Computed values

Task: estimate the r2SCAN result for Ca2Pt4Ge3As in P-4m2.
Answer: electrons per atom (filled shells, As 4s) 1.7, band centre from the Fermi level (filled shells, As 4s) -11.78 eV, electrons per atom (filled shells, As 4p) 3.7 and band centre from the Fermi level (filled shells, As 4p) -4.42 eV